Simulation summary

Calculations on the (100) surface of TiNbSi4 (#51) (3.6 Å film) with PET-MAD-S 1.6 (machine-learned potential) yield a surface energy γ of 1.74 J/m2.

Calculations on the (111) surface of Co3Cu (#221) (8.2 Å film) with GGA-PBEsol yield a magnetic moment of 1.31 Bohr magnetons per atom.

With GGA-PBEsol, we obtain for the (110) surface of W5Mo2 (#12) (12.9 Å film) an average nearest-neighbor distance of 2.641 Å, a film thickness t from the outermost nuclear positions of 11.94 Å and a shortest interatomic distance of 2.507 Å.

Calculations on a Co substitutional on Fe in B20 iron monosilicide (12.5% Co) with GGA-PBEsol yield a unit-cell parameter a of 4.405 Å, a ⟨d_NN⟩ (dopant site, 13-fold coordination) of 2.523 Å and a ΔV_atom/V_atom of -0.044 %.

With revTPSS, we obtain for Pt substituting for Ni (next to 4 Ga and 8 Ni) in Ni6GaSi (P4/mmm) (1 in 24) a net spin magnetic moment per cell of 4.423 Bohr magnetons and a maximum local spin moment of 0.245 Bohr magnetons.

With GGA-PBEsol, we obtain for Cd substituting for Sn in Cu3Sn (P63/mmc) (1 in 6) a density of states within about 0.4 eV of the Fermi energy of 0.287 states/eV per atom.

With GGA-PBE, we obtain for Ga3PSb2 (#44) a calculated band gap of 0.00 eV.

With GGA-PBE, we obtain for a neutral In-on-Tl antisite (site 2 of 2) in TlInN2 (#156) (32-atom cell, from the pure elements) (remark: doubtful: it includes the strain energy of another functional's geometry) a defect formation enthalpy ΔH_f of -1.90 eV.

With PW91, we obtain for the (100) surface of Ti2CoNiSi2 (#31) (3.7 Å film) (remark: doubtful: it includes the strain energy of another functional's geometry) a surface energy γ of 2.37 J/m2.

With r2SCAN meta-GGA, we obtain for W2As2IBr (#6) (remark: doubtful: it includes the strain energy of another functional's geometry) a mixing energy relative to WAsI and WAsBr in the Pm structure of 17.73 meV atom⁻¹.

With rev-vdW-DF2, we obtain for Ge4SSeTe2 (Pm) a unit-cell parameter a of 4.458 Å, a b-axis length of 4.012 Å, a unit cell dimension c of 11.39 Å, a density ρ of 5.353 g/cm3, an average nearest-neighbor distance of 2.582 Å and a conventional-cell β of 90.65 deg.

Calculations on ThAlPt2 (#63) with r2SCAN meta-GGA yield a density of states within about 0.4 eV of the Fermi energy of 0.566 states/eV per atom and a highest Γ-point phonon frequency of the simulation cell of 308.1 1/cm.

Calculations on the (100) surface of CdZn2S3 (#119) (7.9 Å film) with HSE06 hybrid DFT yield a calculated smallest valence-to-conduction band gap at the same k-point of 3.037 eV.

Calculations on the (111) surface of Cs2TaCl6 (Fm-3m) (6.1 Å film) with GGA-PBE yield a density of states within about 0.2 eV of the Fermi energy of 1.068 states/eV per atom.

With r2SCAN meta-GGA, we obtain for a neutral Nb-on-Zr antisite in ZrNbC2 (#166) (28-atom cell) a density of states within about 0.4 eV of the Fermi energy of 0.307 states/eV per atom.

Calculations on a neutral Mg vacancy in Mg3NH3 (Pm-3m) (56-atom cell) with GGA-PBEsol (remark: doubtful: the moment doesn't fit the electron count, so bands are partly filled on this k-mesh) yield a net spin magnetic moment per cell of 1.347 Bohr magnetons and a maximum local spin moment of 0.197 Bohr magnetons.

With HSE06@PBE, we obtain for a Hg substitutional on K in perovskite potassium magnesium fluoride (#221) (1 in 7) a calculated width of the largest electronic gap close to E_F of 4.651 eV, a calculated HOMO-LUMO gap of 1.328 eV, a net spin magnetic moment per cell of 1 Bohr magnetons and a maximum local spin moment of 0.437 Bohr magnetons.

Calculations on a two-dimensional (2D) nanosheet of CdI2-type iron(II) bromide (1 layer) with GGA-PBEsol yield a density of states within about 0.2 eV of the Fermi energy of 0.931 states/eV per atom, a spin polarisation near the Fermi level of -100 % and a maximum local spin moment of 3.545 Bohr magnetons.

Calculations on Ni2AsBi (#187) with GGA-PBE yield a density of states within about 0.2 eV of the Fermi energy of 0.597 states/eV per atom and a mean Fermi velocity ⟨v_F⟩ of 5.612 10⁵ m/s.

With vdW-DF-cx, we obtain for a Mo substitutional on Hf in HfZr3CN3 (#47) (1 in 4) a density of states within about 0.4 eV of the Fermi energy of 0.276 states/eV per atom.

Calculations on ZnSb2 (#205) with PET-OMat-S (machine-learned potential) yield an enthalpy of formation of 0.13 eV per atom.

With MACE-MPA-0 (machine-learned potential), we obtain for the (110) surface of LaTaN2O (#69) (11.2 Å film) a surface energy γ of 1.01 J/m2.

With PBE+D3(BJ), we obtain for CuPt-ordered GaAs0.5Sb0.5 a density of states within about 0.4 eV of the Fermi energy of 0.048 states/eV per atom.

Calculations on the (001) surface of B1 calcium selenide (17.9 Å film) with SevenNet-l3i5 (machine-learned potential) yield a surface energy γ of 0.35 J/m2.